First-principles data

L21 TiPd2Sn by r2SCAN => average DOS within approximately ±0.2 eV of the Fermi level 0.579 states/eV per atom, Fermi-surface average of vF 3.711 10⁵ m/s
Ba2NiP (space group R3m, #160) by PET-OMat-S (machine-learned potential) => ΔEf -0.6 eV per atom
BaRhZn2(11-20) (space group R3m, #160), slab thickness = 8.7 Å by SG4 (remark: doubtful: it includes the strain energy of another functional's geometry) => surface energy per unit area 0.9 J/m2
La4Zn4SiGe3 (space group C2, #5) by PBEsol => average DOS within approximately ±0.4 eV of the Fermi level 0.553 states/eV per atom, shear modulus (VRH average) 56.25 GPa, isotropic Young's modulus in the Voigt–Reuss–Hill (VRH) scheme 136.4 GPa, maximum zone-centre vibrational frequency of the computational cell 338.6 cm^-1, mixing enthalpy with respect to I-4m2 LaZnSi and I-4m2 LaZnGe 0.513 meV per atom, νH 0.212
In3AlSe6 (space group Cm, #8), bismuth on the selenium site (site 2 of 6), 1 out of 18 by r²SCAN+D3(BJ) => average distance from the impurity site to the 3 nearest atoms 2.965 Å, relative change in volume per atom 0.247 %
RbKMg2H6 (space group P4/mmm, #123), sodium on the potassium site, 1 out of 4 by r2SCAN => substitution energy 0.5 eV
Hf2NbC3 (space group P-3m1, #164), scandium on the niobium site, 1 out of 4 by PBEsol => substitution energy -0.2 eV
Y8CGe3Te4 (space group R-3m, #166), arsenic on the germanium site, 1 out of 6 by HSE06 (remark: doubtful: it includes the strain energy of another functional's geometry) => substitution energy -1.9 eV
FePd2Au (space group P4/mmm), (110) surface, 5.9 Å film by HSE12s => average DOS within approximately ±0.2 eV of the Fermi level 0.228 states/eV per atom, spin polarization near the Fermi level -3.10 %, maximum spin magnetic moment on a single atom 3.620 Bohr magnetons
palladium monoselenide (PdSe) (space group P42/m, #84), germanium on the selenium site, 1 out of 16 by r2SCAN => length of lattice vector a 6.741 Å, lattice parameter c 7.039 Å, average distance from the impurity site to the 4 nearest atoms 2.454 Å, relative change in volume per atom -0.342 %
Sc2PdCuAl4 (space group Amm2), (110) surface, 8.8 Å film by HSE06 => average DOS within approximately ±0.2 eV of the Fermi level 0.397 states/eV per atom
LaCrP2O8 (space group P-3, #147), germanium on the phosphorus site, 1 out of 6 by r²SCAN+rVV10 => M_tot per cell 8 Bohr magnetons, maximum spin magnetic moment on a single atom 2.340 Bohr magnetons
Ba2Nb5O9 (space group P4/mmm, #123), hafnium on the niobium site (4-fold site), 20% Hf-doped by r2SCAN => average DOS within approximately ±0.4 eV of the Fermi level 0.239 states/eV per atom
RuCu3Al4 (space group P4/mmm, #123) by rev-vdW-DF2 => average DOS within approximately ±0.4 eV of the Fermi level 0.339 states/eV per atom
LaPdSi(11-20) (space group P63/mmc, #194), slab thickness = 6.3 Å by HSE12s => work function φ 3.5 eV
InAl5As6 (space group P1, #1) by AM05 => calculated widest DOS gap near the Fermi level EF 1.510 eV, calculated energy separation between the highest filled and lowest empty states 1.510 eV